First-principles data

Q: What does HSE06 hybrid DFT give for N on O's site with added H near the interface of amorphous HfO2 on amorphous InGa3Zn2O8 (0.6 Å into the amorphous InGa3Zn2O8 from interface 1) (remark: one site in one model)?
A: The spin-only total magnetic moment of the supercell, charge state 0 is 0.00 μ_B.

Task: estimate the HSE06 hybrid DFT result for interstitial H near the interface of HfO2 on Ga-terminated GaAs(001) (5.4 Å into the GaAs from interface 2, the lower cation-terminated (001) face of GaAs against HfO2, bonded to 1 As + 1 Ga at charge +1, bonded to 1 Ga at charge -1) (remark: one site in one model; its depth differs with its charge).
Answer: spin-only total magnetic moment of the supercell, charge state -1 0.00 μ_B, nearest-neighbor distance of the H atom, to Ga, charge state -1 1.662 Å and Q(H) from IAO analysis, charge state -1 -0.19 e

Task: estimate the HSE06 hybrid DFT result for a vacant As site near the interface of Al2O3 with As-terminated In0.5Ga0.5As(001) (d = 3.8 Å from interface 1 on the In0.5Ga0.5As side, upper In0.5Ga0.5As (001) face with As termination contacting Al2O3, 2×Ga + 2×In coordination) (remark: one site in one model).
Answer: spin-only total magnetic moment of the supercell, charge state 0 1 μ_B, shortest interatomic distance across the vacant site, Ga-In, for charge state q = 0 2.93 Å and maximum Hirshfeld spin moment on a single atom (Ga), charge state 0 0.20 μ_B

Task: estimate the HSE06 hybrid DFT result for C on Si's site near the interface of nitrided SiO2 on the polar faces of 4H-SiC (1.1 Å into the 4H-SiC from interface 2, the C face, (000-1), of 4H-SiC against nitrided SiO2, at a site bonded to 2 C + 2 N) (remark: one site in one model).
Answer: spin-only total magnetic moment of the supercell, charge state -1 1 μ_B, shortest interatomic distance from the C atom to a bonded neighbor, C, charge state -1 1.420 Å, Q(C) from IAO analysis, charge state -1 0.26 e and maximum Hirshfeld spin moment on a single atom (C), charge state -1 0.55 μ_B

Q: What does HSE06 hybrid DFT give for an O vacancy with added N near the interface of amorphous Al2O3 on β-Ga2O3(-201) (1.1 Å into β-Ga2O3 from interface 1) (remark: one site in one model)?
A: The spin-only total magnetic moment of the supercell, charge state -1 is 0.00 μ_B, the nearest-neighbor distance of the N atom, to Ga, charge state -1 is 1.798 Å and the Q(N) from IAO analysis, charge state -1 is -0.97 e.

Task: estimate the HSE06 hybrid DFT result for interstitial O atom in the vicinity of the a-HfO2/a-InGaZnO4 interface (d = 0.7 Å from interface 2 (a-InGaZnO4 side), Hf_1In_1O_1 neighbour shell at q = +1, Hf_2In_1 at q = -2) (remark: one site in one model).
Answer: spin-only total magnetic moment of the supercell, charge state -1 1 μ_B, nearest-neighbor distance of the O atom, to In, charge state -1 2.129 Å, Q(O) from IAO analysis, charge state -1 -0.62 e and maximum Hirshfeld spin moment on a single atom (O), charge state -1 0.50 μ_B

Task: estimate the HSE06 hybrid DFT result for H-decorated O vacancy near the interface of amorphous ZrO2 on amorphous SiO2 (distance from interface 1 into the amorphous ZrO2: 0.3 Å) (remark: one site in one model; the passivant doesn't stay bonded at the defect).
Answer: spin-only total magnetic moment of the supercell, charge state +2 1 μ_B, nearest-neighbor distance of the H atom, to O, charge state +2 0.976 Å, Q(H) from IAO analysis, charge state +2 0.39 e and maximum Hirshfeld spin moment on a single atom (Zr), charge state +2 0.38 μ_B

Task: estimate the HSE06+D3(BJ) result for the H interstitial near the amorphous Al2O3/monolayer MoS2 interface (2.4 Å deep in the amorphous Al2O3 measured from interface #1, number of bonds: 1 to O for charge +1 e, 1 to H for charge -1 e) (remark: one site in one model).
Answer: spin-only total magnetic moment of the supercell, charge state 0 1 μ_B, Q(H) from IAO analysis, charge state 0 0.06 e and maximum Hirshfeld spin moment on a single atom (H), charge state 0 0.72 μ_B

Q: What does r2SCAN+rVV10 give for one B atom on free-standing monolayer 1H-WS2 with two S vacancies, one in each face and as close as they can be (at the transition state for passing through) (remark: bonds of the sheet break open)?
A: The total magnetic moment is 1 μ_B.

Q: What does HSE06 hybrid DFT give for N on O's site with added H near the interface of amorphous SiO2 on amorphous InGaZnO4 (6.3 Å into the amorphous InGaZnO4 from interface 2) (remark: one site in one model)?
A: The spin-only total magnetic moment of the supercell, charge state +1 is 1 μ_B and the maximum Hirshfeld spin moment on a single atom (N), charge state +1 is 0.68 μ_B.

Task: estimate the HSE06 hybrid DFT result for an interstitial Cl atom near the interface of a Si4O5N2 layer on Si(001) (0.1 Å into the Si from interface 2, bonded to 1 Si at charge +1, bonded to 1 Si at charge -1) (remark: one site in one model; the defect moves or rebonds away from this site).
Answer: spin-only total magnetic moment of the supercell, charge state -1 0.00 μ_B, nearest-neighbor distance of the Cl atom, to Si, charge state -1 2.283 Å and Q(Cl) from IAO analysis, charge state -1 -0.36 e

Task: estimate the HSE06 hybrid DFT result for Si dangling bond back-bonded to three Si atoms, plus added CH3, near the HfO2/Si(001) interface (at a depth of 0.6 Å in Si, measured from interface 1 between its upper (001) face and HfO2) (remark: one site in one model; its depth differs with its charge).
Answer: spin-only total magnetic moment of the supercell, charge state 0 0.00 μ_B